DFT results

compound & symmetry & system & method & remark & result \\
\hline
hydroxylated (-111) surface of monoclinic HfO2 with 2.3 terminal and 2.3 bridging OH groups per nm² & - & S atom (bonded to H and C, and to Hf of the surface; donating an H bond to O) of intact adsorbed PhSH, surface coverage 0.76 nm⁻² & r2SCAN on r2SCAN+rVV10 geometries & - & initial-state Bader charge of S (no core hole) -0.14 e; final-state Bader charge of S, including the core-hole charge -0.14 e; Bader electron gain ΔN of the adsorbate in response to core ionization (overestimates the transferred charge) 0.20 \\
bare TiN(100) & - & S atom (in F2S, which has no bond to the surface; bonded to 2 F) of reacted SF6 (split into F2S (with no bond to the surface) and 4 × F (on Ti)), coverage 0.86 per nm² & r2SCAN on r2SCAN+rVV10 geometries & other products may be lower; a charge-transfer final state, so the main line may lie higher & final-state Bader charge of S, including the core-hole charge 1.09 e; Bader electron gain ΔN of the adsorbate in response to core ionization (overestimates the transferred charge) 0.89 \\
scandium trialuminide & Pm-3m & diffusion of interstitial S, S surrounded by 3 Al and 2 Sc at the rate-determining saddle point for three-dimensional diffusion & DFT (r2SCAN) & - & partial charge on sulfur from Bader analysis -1.99 e; S Bader volume 21.5 Å³ \\
gallium arsenide & F-43m & sulfur on an arsenic site at a coherent twin boundary (CTB) on (111), ortho-twin, in the +1 charge state & r2SCAN (VASP) & - & Bader charge of S at the site nearest the fault plane -0.9 e; minimum S–Ga separation for the site nearest the fault plane 2.489 Å; distance of the S atom from its nominal position when occupying the site nearest the fault plane 0.01 Å; net atomic charge of S from Bader analysis, far from the fault -0.9 e; distance from S to its nearest Ga neighbor in the bulk-like region far from the fault 2.489 Å; off-site shift Δr(S) at a site remote from the fault 0.00 Å \\
RuSi & Pm-3m & interstitial S, most stable site, S next to 2 Si and 4 Ru & DFT (r2SCAN) & - & partial charge on sulfur from Bader analysis -1.32 e; S Bader volume 13.5 Å³ \\
uncovered (0001) face of ruthenium & - & S atom (bonded to 3 Ru of the surface) of reacted COS (split into CO (on Ru) and S (on Ru)), surface coverage 0.99 nm⁻² & r2SCAN on r2SCAN+rVV10 geometries & other products may be lower & initial-state Bader charge of S (no core hole) -0.46 e; final-state Bader charge of S, including the core-hole charge -0.44 e; Bader electron gain ΔN of the adsorbate in response to core ionization (overestimates the transferred charge) 0.99 \\
clean Si(100)-p(2×2) surface with asymmetric dimers & - & S atom (in SH; bonded to H, and to Si of the surface) of reacted H2S (split into SH (on Si) and H (on Si)), surface coverage 0.85 nm⁻² & r2SCAN on r2SCAN+rVV10 geometries & other products may be lower & initial-state Bader charge of S (no core hole) -0.60 e; final-state Bader charge of S, including the core-hole charge -0.39 e; Bader electron gain ΔN of the adsorbate in response to core ionization (overestimates the transferred charge) 0.34 \\
β-Si3N4(0001) with 6.0 NH2 and 6.0 NH per nm² & - & S atom (bonded to N of the surface; accepting 2 H bonds from N) of adsorbed atomic S, coverage 0.67 per nm² & r2SCAN on r2SCAN+rVV10 geometries & at best metastable, as a reacted form is lower & initial-state Bader charge of S (no core hole) -0.31 e; final-state Bader charge of S, including the core-hole charge 0.09 e; Bader electron gain ΔN of the adsorbate in response to core ionization (overestimates the transferred charge) 0.59 \\
Ir & Fm-3m & S on Ir's site at the intrinsic stacking fault on (111) & DFT (r2SCAN) & - & Bader charge of S at the site nearest the fault plane -0.19 e; nearest-neighbor distance of S on the site nearest the fault plane 2.344 Å; net atomic charge of S from Bader analysis, far from the fault -0.19 e; distance between S and its closest neighboring atom, far from the fault 2.343 Å; relaxation volume at a bulk-like site far from the fault plane 2.4 Å³ \\
OH-terminated α-cristobalite SiO2(101) bearing 4.9 single Si–OH groups per square nanometer & - & S atom (bonded to O and Si of the surface) of adsorbed atomic S, surface coverage 0.61 nm⁻² & r2SCAN on r2SCAN+rVV10 geometries & at best metastable, as a reacted form is lower; a bond of the surface opens & initial-state Bader charge of S (no core hole) -0.11 e; final-state Bader charge of S, including the core-hole charge 0.19 e; Bader electron gain ΔN of the adsorbate in response to core ionization (overestimates the transferred charge) 0.70 \\
wurtzite ZnO & P63mc & S on O's site next to interstitial H, charge +1, atom: S with 4 Zn at 2.22 to 2.31 Å, part of the defect & DFT (r2SCAN) & - & ground-state partial charge on sulfur from Bader analysis -0.98 e \\
uncovered (111) face of rhodium & - & S atom (bonded to C, and to Rh of the surface) of intact adsorbed COS, surface coverage 1.01 nm⁻² & r2SCAN on r2SCAN+rVV10 geometries & at best metastable, as a reacted form is lower & initial-state Bader charge of S (no core hole) 0.47 e; final-state Bader charge of S, including the core-hole charge 0.15 e; Bader electron gain ΔN of the adsorbate in response to core ionization (overestimates the transferred charge) 0.73 \\
bare W(110) & - & S atom (in C2H5S; bonded to C, and to 3 W of the surface) of the adsorbed product of the step EtSH → SEt* + H* (EtSH dissociates at a bond to H), coverage 0.88 per nm² & r2SCAN on r2SCAN+rVV10 geometries & the product may have lower forms & initial-state Bader charge of S (no core hole) -0.71 e; final-state Bader charge of S, including the core-hole charge -0.61 e; Bader electron gain ΔN of the adsorbate in response to core ionization (overestimates the transferred charge) 0.77 \\
2H-tungsten disulfide & P63/mmc & V_W, 2H polytype, experimental lattice constants, charge state 0 & DFT (r2SCAN) & - & 6-atom average of the S net atomic charge (Bader) at 2.4 Å from the defect center -0.59 e; 6-atom average of the W net atomic charge (Bader) at 3.2 Å from the defect center 1.47 e; 4-atom average of the S net atomic charge (Bader) at 3.9 Å from the defect center -0.68 e \\
monoclinic gallium oxide & - & S_O, charge +2, on the O site with 3 Ga at 1.84 to 1.94 Å, atom: S with 1 O at 1.69 Å and 3 Ga at 2.25 to 2.68 Å, part of the defect & DFT (r2SCAN) & - & ground-state partial charge on sulfur from Bader analysis -0.04 e \\
molybdenite (molybdenum disulfide) & P63/mmc & H_i–N_S center, 2H polytype, at the measured lattice, charge 0, atom: S with 3 Mo at 2.40 to 2.42 Å, 3.2 Å from the defect & DFT (r2SCAN) & - & ground-state partial charge on sulfur from Bader analysis -0.64 e; S Bader charge variation ΔQ with respect to the perfect lattice -0.01 e \\